According to r²SCAN+U, monoclinic Cl8 Na2 Pu1 Sn1 in P2/m, monoclinic has an electric field gradient Vzz at Na of 0.62 ×10²¹ V/m², an EFG asymmetry (Na) of 0.32, an absolute value of the nuclear quadrupole coupling constant of sodium of 1.57 MHz, a Na NQR frequency ν_NQR (highest line) of 0.796 MHz, an electric field gradient Vzz at Sn of -8.69 ×10²¹ V/m² and an EFG asymmetry (Sn) of 0.40.